Simulation summary

We ran RPA@r2SCAN on Al₂SiGeO₆ (P31m) and found that its E_mix (ref. AlGeO₃ and AlSiO₃, both P3̄1m) is -8.929 meV per atom.